Computed values

When a Ru atom (bonded to 10 C, and to Zn of the surface) of intact adsorbed Ru(EtCp)2 on bare a-InGaZnO4 (coverage 0.86 per nm²) is calculated with r2SCAN+rVV10 (remark: one small patch, and a learned potential made the glass; a bond of the surface opens), the Ru-C bond length (min) is 2.16 Å, the Ru-C bond length (max) is 2.23 Å, the length of the Ru-Zn bond to the substrate is 2.52 Å and the vertical distance above the highest heavy atom of the adsorbate-free surface is 1.6 Å.
When a Ru atom (bonded to 4 C, and to 4 Mo of the surface) of intact adsorbed RuCp2 on bare Mo(110) slab (coverage 0.89 per nm²) is calculated with r2SCAN+rVV10 (remark: partly dissociated, with a bond stretched by over 18%), the Ru-C bond length (min) is 2.22 Å, the Ru-C bond length (max) is 2.40 Å, the shortest adsorbate–surface Ru–Mo distance is 2.43 Å, the d_max(Ru–Mo) to the surface is 2.81 Å and the vertical distance above the highest heavy atom of the adsorbate-free surface is 1.8 Å.
When a Ru atom (in C8H10O2Ru; bonded to 6 C, and to Ta of the surface) of the adsorbed product of the step Ru(dmbd)(CO)3 → Ru(dmbd)(CO)2* + CO* (dmbd = 2,3-dimethylbutadiene) on bare Ta(110) (coverage 0.81 per nm²) is calculated with r2SCAN+rVV10 (remark: the product may have lower forms), the Ru-C bond length (min) is 2.10 Å, the Ru-C bond length (max) is 2.26 Å, the length of the Ru-Ta bond to the substrate is 2.72 Å and the vertical distance above the highest heavy atom of the adsorbate-free surface is 2.1 Å.
When a Ru atom (bonded to 6 C, and to 3 Ir of the surface) of intact adsorbed RuCp2 on bare Ir(111) slab (coverage 0.98 per nm²) is calculated with r2SCAN+rVV10 (remark: partly dissociated, with a bond stretched by over 18%; at best metastable, as a reacted form is lower), the Ru-C bond length (min) is 2.15 Å, the Ru-C bond length (max) is 2.25 Å, the shortest adsorbate–surface Ru–Ir distance is 2.60 Å, the d_max(Ru–Ir) to the surface is 2.67 Å and the vertical distance above the highest heavy atom of the adsorbate-free surface is 2.2 Å.